Computed values

crystal, system, functional, remark, ferroelectric switching barrier [meV per 8-atom cell]
1L NbOClBr (NbOI₂ prototype) with alternating Cl and Br bridges and Cl-bridged metal dimers, homogeneous switching at fixed cell, PBEsol, not checked against measurements, 14.64